cubic TiBaO3 (space group Pm-3m, cubic)
functional: r2SCAN
remark: doubtful: it includes the strain energy of another functional's geometry
energy relative to the P4mm structure: 4.16 meV/atom